First-principles data

Within DFT-r2SCAN, an O atom (bonded to 2 Ga and 1 Zn; 3.09 Å from the defect) at an O vacancy (charge 0; the missing O was bonded to 3 Ga; nearest metals Ga at 1.4 Å, Ga at 1.9 Å, Ga at 2.7 Å, Zn at 3.2 Å and Ga at 3.5 Å) in a-Ga-Zn-O (cation ratio Ga:Zn = 2:1) (remark: not checked against measurements; a learned potential made the glass; with the core hole its sign may differ) is found to have an initial-state O 1s core-level binding energy shift relative to the O average in the defect-free film of 0.11 eV and an initial-state oxygen 1s core-electron binding energy minus that of the same atom without the defect of 0.01 eV.

Within DFT-r2SCAN, an O atom (bonded to 1 Ga and 3 Zn; to 1 Ga and 2 Zn without the defect; 3.55 Å from the defect) at an O vacancy (charge +2; the missing O was bonded to 1 Ga and 2 Zn; nearest metals Zn at 1.9 Å, Ga at 2.2 Å, Zn at 2.6 Å, Ga at 3.2 Å and Ga at 3.9 Å) in amorphous Ga-Zn oxide (Ga:Zn = 1:2) (remark: not checked against measurements; a learned potential made the glass; includes a lasting rearrangement of the glass; without the cell's charged background, about 0.2 eV higher per unit of positive charge; with the core hole its sign may differ) is found to have an initial-state O 1s core-level binding energy shift relative to the O average in the defect-free film of -0.02 eV and an initial-state oxygen 1s core-electron binding energy minus that of the same atom without the defect of 0.21 eV.

An O atom (bonded to 1 Ga and 3 Zn; 3.49 Å from the defect) at an O vacancy holding one H (charge -1; as H on metal; the missing O was bonded to 4 Zn; nearest metals Zn at 1.6 Å, Zn at 1.7 Å, Zn at 1.7 Å, Zn at 2.2 Å and Zn at 3.5 Å) in amorphous Ga-Zn oxide (Ga:Zn = 1:5) was studied in DFT-r2SCAN (remark: not checked against measurements; a learned potential made the glass; metals trap two of the electrons, and in HSE06 such forms are almost never as stable as charge +1; without the cell's charged background, about 0.2 eV higher per unit of positive charge; with the core hole its sign may differ), where its initial-state O 1s core-level binding energy shift relative to the O average in the defect-free film equals 0.32 eV and its initial-state oxygen 1s core-electron binding energy minus that of the same atom without the defect equals -0.15 eV.

An O atom (bonded to 3 Ga; 3.32 Å from the defect) at interstitial H (charge -1; as a hydroxyl; nearest metals Ga at 2.2 Å, Zn at 2.5 Å, Ga at 2.5 Å, Ga at 2.7 Å and Ga at 3.1 Å) in a-Ga-Zn-O (cation ratio Ga:Zn = 5:1) was studied in DFT-r2SCAN (remark: not checked against measurements; a learned potential made the glass; metals trap two of the electrons; includes a lasting rearrangement of the glass; without the cell's charged background, about 0.2 eV higher per unit of positive charge; with the core hole its sign may differ), where its initial-state O 1s core-level binding energy shift relative to the O average in the defect-free film equals 0.36 eV and its initial-state oxygen 1s core-electron binding energy minus that of the same atom without the defect equals -0.60 eV.

Within DFT-r2SCAN, an O atom (bonded to 3 In and 1 Ga; 3.77 Å from the defect) at interstitial H (charge -1; as a hydroxyl; nearest metals Ga at 2.4 Å, In at 2.5 Å, In at 2.6 Å, Ga at 2.9 Å and In at 3.1 Å) in amorphous phase of In-Ga-Zn-O with 3:1:1 cation stoichiometry (remark: not checked against measurements; a learned potential made the glass; it may ionize in a larger cell; metals trap two of the electrons, and in HSE06 such forms are almost never as stable as charge +1; includes a lasting rearrangement of the glass; without the cell's charged background, about 0.2 eV higher per unit of positive charge; with the core hole its sign may differ) is found to have an initial-state O 1s core-level binding energy shift relative to the O average in the defect-free film of 0.21 eV and an initial-state oxygen 1s core-electron binding energy minus that of the same atom without the defect of -0.04 eV.

Within DFT-r2SCAN, an O atom (bonded to 1 In and 2 Zn; 3.06 Å from the defect) at an O vacancy holding one H (charge +1; as H on metal; the missing O was bonded to 2 In, 1 Ga and 1 Zn; nearest metals In at 2.0 Å, Zn at 2.1 Å, In at 2.4 Å, Ga at 3.0 Å and Ga at 3.3 Å) in amorphous In-Ga-Zn oxide (In:Ga:Zn = 1:3:2) (remark: not checked against measurements; a learned potential made the glass; without the cell's charged background, about 0.2 eV higher per unit of positive charge; with the core hole its sign may differ) is found to have an initial-state O 1s core-level binding energy shift relative to the O average in the defect-free film of -0.65 eV and an initial-state oxygen 1s core-electron binding energy minus that of the same atom without the defect of 0.33 eV.

An O atom (bonded to 3 In and 1 Zn; to 2 In and 1 Zn without the defect; 2.68 Å from the defect) at an O vacancy holding two H (charge 0; as two H on metals; the missing O was bonded to 2 In and 2 Zn; nearest metals Zn at 2.1 Å, In at 2.3 Å, In at 2.5 Å, In at 3.0 Å and Zn at 3.3 Å) in amorphous In-Zn oxide (In:Zn = 2:1) was studied in DFT-r2SCAN (remark: not checked against measurements; a learned potential made the glass; includes a lasting rearrangement of the glass; with the core hole its sign may differ), where its initial-state O 1s core-level binding energy shift relative to the O average in the defect-free film equals -0.19 eV and its initial-state oxygen 1s core-electron binding energy minus that of the same atom without the defect equals -0.07 eV.

Within DFT-r2SCAN, an O atom (bonded to 2 In and 2 Ga; to 1 In and 2 Ga without the defect; 2.57 Å from the defect) at an O vacancy holding one H (charge -1; as H on metal; the missing O was bonded to 1 In and 3 Ga; nearest metals Ga at 1.7 Å, Ga at 1.9 Å, Ga at 2.2 Å, In at 2.5 Å and Ga at 3.4 Å) in a-In-Ga-O (cation ratio In:Ga = 1:2) (remark: not checked against measurements; a learned potential made the glass; it may ionize in a larger cell; metals trap two of the electrons, and in HSE06 such forms are almost never as stable as charge +1; without the cell's charged background, about 0.2 eV higher per unit of positive charge; with the core hole its sign may differ) is found to have an initial-state O 1s core-level binding energy shift relative to the O average in the defect-free film of -0.08 eV and an initial-state oxygen 1s core-electron binding energy minus that of the same atom without the defect of 0.46 eV.

An O atom (bonded to 1 In and 2 Ga; 3.66 Å from the defect) at interstitial H (charge +1; as a hydroxyl; nearest metals Zn at 2.4 Å, Zn at 2.4 Å, In at 2.6 Å, Ga at 2.7 Å and In at 2.9 Å) in amorphous phase of In-Ga-Zn-O with 5:1:6 cation stoichiometry was studied in DFT-r2SCAN (remark: not checked against measurements; a learned potential made the glass; without the cell's charged background, about 0.2 eV higher per unit of positive charge; with the core hole its sign may differ), where its initial-state O 1s core-level binding energy shift relative to the O average in the defect-free film equals 0.48 eV and its initial-state oxygen 1s core-electron binding energy minus that of the same atom without the defect equals -0.40 eV.

An O atom (bonded to 2 In and 2 Ga; 2.75 Å from the defect) at an O vacancy (charge 0; the missing O was bonded to 1 In and 2 Ga; nearest metals Ga at 1.5 Å, Ga at 1.8 Å, In at 2.9 Å, In at 2.9 Å and Zn at 3.2 Å) in amorphous In-Ga-Zn oxide (In:Ga:Zn = 1:2:1) was studied in DFT-r2SCAN (remark: not checked against measurements; a learned potential made the glass; with the core hole its sign may differ), where its initial-state O 1s core-level binding energy shift relative to the O average in the defect-free film equals 0.33 eV and its initial-state oxygen 1s core-electron binding energy minus that of the same atom without the defect equals -0.02 eV.

An O atom (bonded to 2 In and 1 Ga; 3.20 Å from the defect) at an O vacancy (charge +2; the missing O was bonded to 4 In; nearest metals In at 2.4 Å, In at 2.4 Å, In at 2.6 Å, In at 2.7 Å and Ga at 3.3 Å) in amorphous phase of In-Ga-Zn-O with 3:2:1 cation stoichiometry was studied in DFT-r2SCAN (remark: not checked against measurements; a learned potential made the glass; includes a lasting rearrangement of the glass; without the cell's charged background, about 0.2 eV higher per unit of positive charge; with the core hole its sign may differ), where its initial-state O 1s core-level binding energy shift relative to the O average in the defect-free film equals 0.00 eV and its initial-state oxygen 1s core-electron binding energy minus that of the same atom without the defect equals -0.12 eV.

Within DFT-r2SCAN, an O atom (bonded to 4 In; to 3 In without the defect; 2.90 Å from the defect) at interstitial H (charge -1; as a hydroxyl; nearest metals In at 2.6 Å, In at 2.7 Å, In at 2.7 Å, In at 2.7 Å and In at 2.9 Å) in In₂O₃ (amorphous) (remark: not checked against measurements; a learned potential made the glass; it may ionize in a larger cell; metals trap two of the electrons, and in HSE06 such forms are almost never as stable as charge +1; without the cell's charged background, about 0.2 eV higher per unit of positive charge; with the core hole its sign may differ) is found to have an initial-state O 1s core-level binding energy shift relative to the O average in the defect-free film of 0.28 eV and an initial-state oxygen 1s core-electron binding energy minus that of the same atom without the defect of 0.10 eV.